Computed values

compound; symmetry; method; result
monoclinic Ce2Te7O17Br2; P2/c; r²SCAN; "Te 5p orbital occupancy per atom 1.9; centroid of the occupied Te 5p PDOS (E_VBM = 0) -4.50 eV; Br 4p orbital occupancy per atom 5.6; centroid of the occupied Br 4p PDOS (E_VBM = 0) -0.86 eV; O 2p orbital occupancy per atom 4.9; centroid of the occupied O 2p PDOS (E_VBM = 0) -2.89 eV"
tetragonal Ti3InAl2; P4/mmm; r²SCAN; "Al 3p orbital occupancy per atom 2.4; EF-referenced center of mass of the occupied Al 3p partial DOS -2.98 eV"